Formula; Space group; Case; Functional; Result
SnSi7; P2_1/m; uniaxial [001] strain of +1.6%; GFN1-xTB (tight binding); "density of states N(E) averaged over approximately EF ± 0.4 eV 0.137 states/eV per atom; energy relative to the unstrained structure 2.208 meV/atom; uniaxial stress (+ tensile, − compressive) 1.798 GPa"
Cd2SbBr; P3m1; -; DFT-LDA; density of states N(E) averaged over approximately EF ± 0.4 eV 0.220 states/eV per atom